First-principles data

## gas-phase reaction SiCl₂(OCH₃)₂ + CH₃OH → SiCl(OCH₃)₃ + HCl
CCSD(T)//ωB97X-D3(BJ) results
remark: the same calculation in ωB97M-V missed its lab check on activation energies; part of the path wasn't followed, so the barrier may be higher
activation enthalpy at 298 K relative to the separated reactants on the singlet surface: 60.0 kJ/mol

## short-circuited Ru(0001)/Hf₀.₅Zr₀.₅O₂(111)/Ru(0001) capacitor with a polar Pca2_1 film, 6 cation planes thick, ordered alloy, hcp Ru strained to fit the film, abrupt single-domain model, polarization counted from cubic fluorite, with Ta in place of the metal of the electrode's first plane at its top interface, polarized away from the top interface, planes counted from the interface that the polarization points away from
r2SCAN+rVV10 results
remark: not checked against measurements; an electrode reconstructed
avg. cation Bader charge, cation plane no. 1: 2.52 e
avg. cation Bader charge, cation plane no. 2: 2.67 e
avg. cation Bader charge, cation plane no. 3: 2.67 e
avg. cation Bader charge, cation plane no. 4: 2.67 e
avg. cation Bader charge, cation plane no. 5: 2.67 e
avg. cation Bader charge, cation plane no. 6: 2.51 e

## (NH₂ + H)/GaN(101̄0) at full coverage (one NH₂ atop each surface Ga, one H atop each surface N), band of the antisymmetric Si-C stretch of CH3 bonded to Si (mixed with the rock of CH3 bonded to Si; 2 modes per cell) at the reacting site after the step N-H* + SiMe3(NMe2) → N-SiMe3* + HNMe2, lateral cell size 1.0 nm²
r2SCAN+rVV10 results
remark: the product may have lower forms
intensity-weighted centroid of the harmonic frequencies: 683 cm^-1
harmonic frequency ω of the deuterated analog (D for H): 565 cm^-1

## reaction in which HF₂⁻, accompanied by NH₄⁺, splits the Si–N bond of the silicon nitride model fragment Si(NHSiH₃)F₂-NHSiH₃ in an aqueous medium, 3 additional explicit water molecules, 1 M preassociated etchant, associative pathway
ωB97M-V/C-PCM//B3LYP-D4 results
remark: this method missed its lab check; the change with temperature is unreliable; ωB97M-V's Si-N barriers are far below those from measured etch rates
base-10 logarithm of the per-bond Eyring rate in s⁻¹ at 80 °C and a pre-associated etchant concentration of 1 mol L⁻¹: 5.7

## wurtzite ZnO (P6₃mc), point defect Mo_Zn, total magnetic moment 0 μB for q = +4 and 1 μB for q = +3
HSE06 results
remark: an unsure charge correction; from an extrapolated curve; such barriers missed their lab check, and real ones can be far lower
height of the crossing point above the initial-state minimum in the configuration coordinate diagram, electron capture at q = +4: 0.20 eV

## Ta₄N₅ (I4/m), Ca impurity, chemical-potential range limited by precipitation of the pure elements or by vacancies forming spontaneously, without other compounds as competing phases
optB86b-vdW on r2SCAN geometries results
remark: not checked against measurements
Ta-rich equilibrium activation enthalpy of interstitial diffusion, with its most stable site as the zero of energy: 5.40 eV
N-rich equilibrium activation enthalpy of interstitial diffusion, with its most stable site as the zero of energy: 7.23 eV

## ordered Mg₀.₁₂₅Zn₀.₈₇₅Se (F4̄3m), point defect Zr_Zn, ordered alloy, Wyckoff position 4b, coordinated by 4 Se at an average distance of 2.47 Å
HSE06 results
d_NN(Zr–Se) at q = +2: 2.55 Å
off-center distance of the Zr dopant, charge state +2: 0.04 Å
d_NN(Zr–Se) at q = +1: 2.61 Å
off-center distance of the Zr dopant, charge state +1: 0.03 Å
d_NN(Zr–Se) at q = 0: 2.65 Å
off-center distance of the Zr dopant, charge state 0: 0.00 Å

## ferroelectric orthorhombic HfO₂, Zr_Hf–La_Hf center, charge 0, spin 1/2, about C1 symmetry, nucleus: O with 1 O at 2.08 Å and 4 Hf at 2.19 to 2.32 Å, 2.08 Å from the atom with the most spin
HSE06 results
remark: a lower, rearranged state exists; the electron may be partly the host's own
net p-electron spin within the atom's projector augmented-wave sphere: 0.339 electrons

## free-standing TiO₂ in the rutile structure (P42/mnm, (110) slab, thickness = 4 cation layers), 2×1 (38 Å²), 1×[O ⟶ 2 Cl] on each face
HSE06 on r2SCAN+rVV10 geometries results
remark: not checked against measurements; these methods wrongly put other TiO2 phases below rutile
energy relative to the bulk rutile (P42/mnm) phase and free HCl and H₂O at 0 K: 75.8 meV per cation

## amorphous indium gallium zinc oxide with an atomic ratio of In:Ga:Zn = 1:2:1, Ga atom (bonded to 5 O; 3.86 Å from the defect) at an O vacancy with two H 2.2 and 4.7 Å away (charge +2; as one H on metal and a hydroxyl; the missing O was bonded to 2 In, 1 Ga and 1 Zn; the metals nearest to the vacant site are Zn at 2.0 Å, Ga at 2.1 Å, In at 2.5 Å, In at 2.9 Å and Ga at 3.2 Å)
r2SCAN results
remark: not checked against measurements; a learned potential made the glass; without the cell's charged background, about 0.2 eV higher per unit of positive charge; with the core hole its sign may differ
initial-state gallium 1s core-electron binding energy minus its mean value in the film without defects: 0.16 eV
initial-state Ga 1s core-level shift (CLS) from the same atom's binding energy in the pristine structure: -0.10 eV

## (101) surface of α-cristobalite SiO₂ with 4.9 Q³ silanols/nm², band of the Si-O stretch of O bonded to Si and Zr (one mode per cell) at the reacting site before the step Zr-O-H* + HfCl4 → Zr-O-HfCl3* + HCl (earlier: ZrCl4 binds at O-H and loses Cl as HCl, then H2O replaces the grafted group's Cl with OH, releasing HCl (three times)), lateral cell size 1.6 nm²
r2SCAN+rVV10 results
remark: not checked against measurements
IR intensity per cell with the field normal to the surface: 580 km/mol

## PH3 adsorbed on bare 4H-SiC(11-20), coverage 0.93 per nm², intact
r2SCAN+rVV10 results
remark: at best metastable, as a reacted form is lower in r2SCAN+rVV10
deformation energy of the surface: 0.19 eV
distortion energy of the adsorbate, E_dist,ads: 0.16 eV
ΔE_int of the deformed adsorbate and slab: -1.75 eV
nonlocal vdW term of the adsorption energy: -0.20 eV
ΔZPVE upon adsorption: 0.10 eV
highest harmonic ν̃ of the adsorbate: 2533 cm^-1

## the aqueous cleavage of the Si-O bond of SiH(GeH3)2-OH (a cluster model of SiGe) by water, 3 further explicit waters, in pure water, associative path
r2SCAN-D4/SMD//B3LYP-D4 results
remark: this method missed its lab check; the change with temperature is unreliable
lg(k/s⁻¹) per bond from Eyring theory in pure H2O at 80 °C: 0.1
lg(k/s⁻¹) per bond from Eyring theory in pure H2O at 160 °C: 0.9

## MoP (P6̄m2), free-standing (112̄0) nanofilm (thickness 0.65 nm), 4-atomic-layer slab, ordered F adsorption on the top side at a coverage of 5.6 × 10¹⁴ atoms/cm²
r2SCAN results
electronic density of states D(E_F) per atom of the conducting material: 0.578 states/(eV atom)

## hydrogen-terminated Ge(001)-2×1 surface, reaction SiH4(g) + H* → SiH3* + H2(g) (exchange with a surface group; the molecule's Si atom gives one of its own H atoms to the leaving group, and takes the surface's) at a surface Sn atom next to Ge, 2.56 nm² slab cell
r2SCAN+rVV10 results
remark: not checked against measurements
precursor-state adsorption energy before reaction (negative = bound): -0.20 eV
energy of reaction between isolated reactants and isolated products: -0.34 eV
E(adsorbed products) − E(separated reactants), before desorption: -0.39 eV
energy needed to release the adsorbed product into the gas phase: 0.05 eV

## uncovered (111) face of In₂O₃ in its bixbyite form, Cl atom (bonded to Mo) of intact adsorbed MoO2Cl2, at a coverage of 0.56/nm²
HSE06 ΔSCF on r2SCAN+rVV10 geometries results
remark: not checked against measurements; at best metastable, as a reacted form is lower; less sure, as electrons probably drifted into a level that the hole pulls down
Cl 2p3/2 BE shift (reference: Cl attached to Mo in MoO₂Cl₂ vapor): -2.24 eV

## hexagonal La₂O₃ (P3̄m1), point defect Ti_La, total magnetic moment 0 μB for q = +1 and 1 μB for q = 0
r2SCAN results
remark: from an extrapolated curve; such barriers missed their lab check, and real ones can be far lower
height of the crossing point above the initial-state minimum in the configuration coordinate diagram, electron capture at q = +1: 0.05 eV
E_b (Marcus), electron capture, q = +1: 0.07 eV

## Si(100)-(2×1), with one H on each dimer atom, one impact of a neutral 25 eV Kr atom, incident along the normal, aimed at a point 0.1 Å from the highest Si atom, on a line that passes 0.58 Å from H 1.4 Å above the top and 0.10 Å from Si at the top, slab at 0 K, depths below the host's highest atom, negative above it
r2SCAN molecular dynamics results
remark: one trajectory, not a mean
E_kin of the slab at 1.3 fs: 0.00 eV
E_kin of the slab at 9.8 fs: 0.00 eV
E_kin of the slab at 18.5 fs: 0.12 eV
E_kin of the slab at 26.9 fs: 1.07 eV
E_kin of the slab at 36.6 fs: 0.91 eV
E_kin of the slab at 46.7 fs: 5.24 eV

## β-Si₃N₄, Ge_Si–C_N center, lowest formation energy configuration for each q
HSE06 results
remark: not checked against measurements
relaxation volume for q = -1, E_F at the VBM: 7.6 Å3
ΔV_rel (q = -1, E_F = E_C): 5.4 Å3
sensitivity of the defect formation energy to biaxial tensile strain in the (001) plane, charge state -1, electron chemical potential at the VBM: -160 meV/%
strain sensitivity of the defect formation energy under [100] uniaxial tensile stress, signed minimum over orientations (q = -1, Fermi level at VBM): -78 meV/%
max. dE_f/dε over orientations (uniaxial stress ∥ [100], tensile ε > 0, q = -1, E_F = E_VBM): 18 meV/%

## aqueous reaction between the NH₂O⁻ anion and SiF₃-H that breaks the Si–H bond, extra explicit waters: 3, etchant: 1 M, mechanism: associative
PBE0-D3(BJ)/SMD//B3LYP-D4 results
remark: this method missed its lab check
Gibbs energy of the fourth transition state relative to the separated reactants (Si-H breaks and H transfer, 25 °C): -34.9 kJ/mol
ΔG_PC relative to isolated reactants (T = 25 °C): -140.9 kJ/mol

## non-crystalline Ga-Zn oxide of metal composition Ga:Zn = 2:1, O atom (bonded to 2 Ga and 1 Zn; 3.76 Å from the defect) at interstitial H (charge -1; as a hydroxyl; nearest metals Zn at 2.4 Å, Ga at 2.4 Å, Ga at 2.4 Å, Zn at 2.5 Å and Ga at 2.6 Å)
r2SCAN results
remark: not checked against measurements; a learned potential made the glass; metals trap two of the electrons; includes a lasting rearrangement of the glass; without the cell's charged background, about 0.2 eV higher per unit of positive charge; with the core hole its sign may differ
initial-state oxygen 1s core-electron binding energy minus its mean value in the film without defects: -0.07 eV
initial-state O 1s core-level shift (CLS) from the same atom's binding energy in the pristine structure: 0.08 eV

## CH3C(CH2)CH3 adsorbed on Al-terminated Ni2Al3(10-11)
detailed balance with unit sticking on optB88-vdW//rev-vdW-DF2 results
remark: the same calculation in rev-vdW-DF2 missed its lab check on binding energies
log10 k_des (s⁻¹) at 200 °C: 1.3
log10 k_des (s⁻¹) at 300 °C: 4.1
log10 k_des (s⁻¹) at 400 °C: 6.0

## Cl-covered Si₀.₅Ge₀.₅(100) surface (2×1, 1 Cl on each dimer atom), etch step (*GeCl)(*Si)2SiCl + HCl(g) → (*GeCl)(*Si)SiCl2 + *SiH (HCl breaking the Si-Si back bond), silicon atom with starting bonds of 2.05 Å to chlorine, 2.34 and 2.36 Å to silicon and 2.47 Å to germanium, losing the 2.36 Å bond, 1.22 nm² simulation cell
transition-state theory on RPBE//r2SCAN+rVV10 results
remark: r2SCAN+rVV10 missed its lab check on barriers; one random arrangement of the alloy
log10 of the forward rate per vacant site (s⁻¹) from the gas at a reactant partial pressure of 1 Torr and 25 °C: -34.7
log10 of the forward rate per vacant site (s⁻¹) from the gas at a reactant partial pressure of 1 Torr and 250 °C: -18.6
log10 of the forward rate per vacant site (s⁻¹) from the gas at a reactant partial pressure of 1 Torr and 600 °C: -9.9

## elementary reaction HfBr₄(ads) + SiCl₃(ads) → HfBr₃(ads) + SiBrCl₃(ads) on the Si-terminated (210) surface of HfSi in the b < c < a setting
rev-vdW-DF2 results
remark: this method missed its lab check; only an estimate, as no saddle converged; the top lies below the separated reactants or products
E_act vs. separately adsorbed reactants: 1.78 eV